Formula	Case	Method	Remark	Result
MeNH2 adsorbed on Si(100)-(2×1), with one Cl on each dimer atom	non-dissociative adsorption, θ = 0.85 nm⁻²	r2SCAN+rVV10	-	shortest bond length between an N atom of the adsorbate and an Si atom of the surface 1.97 Å; d_min(H···Cl) for N-H···Cl hydrogen bonds donated by the adsorbate 2.46 Å; largest adsorption-induced change in C-N bond length 0.028 Å; largest adsorption-induced change in N-H bond length 0.011 Å; largest adsorption-induced change in C-H bond length -0.009 Å
adsorbed CH3N on the Mo–Si-terminated t-MoSi2(110) surface (t = tetragonal)	-	rev-vdW-DF2	-	closest N(ads)–Si(surf) contact 1.84 Å; closest N(ads)–Mo(surf) contact 2.50 Å; C–H bond distance in the adsorbate 1.10 Å; C–N bond distance in the adsorbate 1.47 Å
SiH2N(CH3)2 on Si-terminated CoSi2(111)	-	rev-vdW-DF2	-	closest N(ads)–Si(surf) contact 1.97 Å; closest Si(ads)–Co(surf) contact 2.28 Å; shortest bond between an Si atom of the adsorbate and an Si atom of the surface 2.67 Å; C–N bond distance in the adsorbate 1.48 Å; N–Si bond distance in the adsorbate 1.90 Å; Si–H bond distance in the adsorbate 1.50 Å
N2O/β-Si3N4(0001) (clean surface)	non-dissociative adsorption, θ = 0.67 nm⁻²	r2SCAN+rVV10	the surface is metastable, as it has a lower form	shortest bond length between an N atom of the adsorbate and an Si atom of the surface 2.16 Å; shortest bond length between an O atom of the adsorbate and an Si atom of the surface 1.69 Å; minimum N–N bond length, adsorbate to surface 1.37 Å; largest adsorption-induced change in N-O bond length 0.197 Å; largest adsorption-induced change in N-N bond length 0.135 Å
CH3N adsorbed on Si-terminated ZrSi2(021) (axes c < a < b)	-	rev-vdW-DF2	-	closest N(ads)–Si(surf) contact 1.77 Å; closest N(ads)–Zr(surf) contact 2.29 Å; C–H bond distance in the adsorbate 1.10 Å; C–N bond distance in the adsorbate 1.48 Å
iPr-dad adsorbed on Ni-terminated δ-Ni2Si(100) (axes b < a < c)	iPr-dad: 1,4-diisopropyl-1,4-diazabutadiene	rev-vdW-DF2	-	closest N(ads)–Si(surf) contact 1.88 Å; closest N(ads)–Ni(surf) contact 1.99 Å; closest C(ads)–Ni(surf) contact 2.01 Å; r_max(C–C), adsorbate-internal bonds 1.53 Å; r_max(C–N), adsorbate-internal bonds 1.51 Å
SiN(C(CH3)(NCH3))(CH3) adsorbed on Ni/Si-terminated NiSi(111)	-	rev-vdW-DF2	-	closest N(ads)–Si(surf) contact 1.87 Å; shortest bond between an Si atom of the adsorbate and an Si atom of the surface 2.33 Å; closest Si(ads)–Ni(surf) contact 2.35 Å; r_max(C–N), adsorbate-internal bonds 1.47 Å; C–C bond distance in the adsorbate 1.50 Å; N–Si bond distance in the adsorbate 1.83 Å
NH3 adsorbed on amorphous SiO2 with 4.1 F per nm²	coverage 0.69 per nm², intact	r2SCAN+rVV10	one small patch, and a learned potential made the glass; the surface is metastable, as it has a lower form	shortest bond length between an N atom of the adsorbate and an Si atom of the surface 2.03 Å; d_min(H···F) for N-H···F hydrogen bonds donated by the adsorbate 2.01 Å; largest adsorption-induced change in N-H bond length 0.003 Å
HiPr-amd adsorbed on Si-terminated NiSi2(111)	HiPr-amd: N,N'-diisopropylacetamidine	rev-vdW-DF2	-	closest N(ads)–Si(surf) contact 1.92 Å; r_max(C–C), adsorbate-internal bonds 1.53 Å; r_max(C–N), adsorbate-internal bonds 1.50 Å
CH3NH2 adsorbed on Si-terminated t-WSi2(112)	-	rev-vdW-DF2	-	closest N(ads)–Si(surf) contact 1.99 Å; C–H bond distance in the adsorbate 1.10 Å; C–N bond distance in the adsorbate 1.49 Å; N–H bond distance in the adsorbate 1.03 Å
SiCl2N(CH3)2/IrSi(011), Si-terminated, axes b < a < c	-	rev-vdW-DF2	-	closest N(ads)–Si(surf) contact 1.95 Å; closest Si(ads)–Ir(surf) contact 2.29 Å; shortest bond between an Si atom of the adsorbate and an Si atom of the surface 2.75 Å; C–N bond distance in the adsorbate 1.49 Å; N–Si bond distance in the adsorbate 1.91 Å; r_max(Si–Cl), adsorbate-internal bonds 2.11 Å
SiN adsorbed on CsCl-type RuSi(110) with Ru/Si termination	-	rev-vdW-DF2	-	closest N(ads)–Si(surf) contact 1.74 Å; closest N(ads)–Ru(surf) contact 2.17 Å; closest Si(ads)–Ru(surf) contact 2.65 Å; shortest bond between an Si atom of the adsorbate and an Si atom of the surface 2.84 Å; N–Si bond distance in the adsorbate 1.72 Å